Crystal; Space group; Functional; Result
Ca5YPt6; Cmmm; DFT-r2SCAN; "interband ε2 (0.5 eV) 25; interband ε2 (0.75 eV) 39; interband ε2 (1 eV) 55; interband ε2 (1.25 eV) 45; interband ε2 (1.5 eV) 35; interband ε2 (2 eV) 12"
Sr2NiZn6Ga; R-3m; DFT-r2SCAN; "interband ε2 (0.5 eV) 91; interband ε2 (0.75 eV) 53; interband ε2 (1 eV) 41; interband ε2 (1.25 eV) 30; interband ε2 (1.5 eV) 27; interband ε2 (2 eV) 18"
Sr2MgPt3Ga4; P-4m2; DFT-r2SCAN; "interband ε2 (3 eV) 6.2; interband ε2 (5 eV) 5.1"
B2 YbCd; -; DFT-r2SCAN; "interband ε2 (3 eV) 11; interband ε2 (5 eV) 3.8"
Bi2In2Te5; P-3m1; r²SCAN+rVV10; "interband ε2 (3 eV) 13; interband ε2 (5 eV) 4.4"
La3Au4Zn2; Amm2; DFT-r2SCAN; "interband ε2 (3 eV) 9.6; interband ε2 (5 eV) 6.8"
Ca2Pt4GeSb3; P-4m2; DFT-r2SCAN; "interband ε2 (3 eV) 8.2; interband ε2 (5 eV) 7.5"
AgZn15; P-6m2; DFT-r2SCAN; "interband ε2 (3 eV) 13; interband ε2 (5 eV) 1.7"
Ta2VRu; Fm-3m; DFT-r2SCAN; "interband ε2 (0.5 eV) 48; interband ε2 (0.75 eV) 45; interband ε2 (1 eV) 46; interband ε2 (1.25 eV) 35; interband ε2 (1.5 eV) 37; interband ε2 (2 eV) 31"
KV2TeO8; C2/m; DFT-r2SCAN; "interband ε2 (0.5 eV) 0.00; interband ε2 (0.75 eV) 0.00; interband ε2 (1 eV) 0.01; interband ε2 (1.25 eV) 0.32; interband ε2 (1.5 eV) 6.8; interband ε2 (2 eV) 1.1"
SrPd4In; F-43m; DFT-r2SCAN; "interband ε2 (0.5 eV) 18; interband ε2 (0.75 eV) 34; interband ε2 (1 eV) 57; interband ε2 (1.25 eV) 41; interband ε2 (1.5 eV) 30; interband ε2 (2 eV) 21"
MgRh4Zn2Ga; P4/mmm; DFT-r2SCAN; "interband ε2 (0.5 eV) 31; interband ε2 (0.75 eV) 21; interband ε2 (1 eV) 17; interband ε2 (1.25 eV) 12; interband ε2 (1.5 eV) 11; interband ε2 (2 eV) 13"
TaWGe; P-62m; DFT-r2SCAN; "interband ε2 (0.5 eV) 52; interband ε2 (0.75 eV) 31; interband ε2 (1 eV) 24; interband ε2 (1.25 eV) 24; interband ε2 (1.5 eV) 27; interband ε2 (2 eV) 30"
La3NiGa; C2/m; DFT-r2SCAN; "interband ε2 (3 eV) 14; interband ε2 (5 eV) 6.4"
ordered Ta0.5Nb1.5Ni; Fmm2; DFT-r2SCAN; "interband ε2 (0.5 eV) 96; interband ε2 (0.75 eV) 72; interband ε2 (1 eV) 58; interband ε2 (1.25 eV) 42; interband ε2 (1.5 eV) 38; interband ε2 (2 eV) 26"
MgNiRh4Al2; P4/mmm; DFT-r2SCAN; "interband ε2 (3 eV) 13; interband ε2 (5 eV) 4.5"